Calculated properties

## orthorhombic Ca2ScAlSe5 (Cmc21)
HSE results
computed E_g^dir: 2.49 eV
computed fundamental gap including spin–orbit effects: 2.26 eV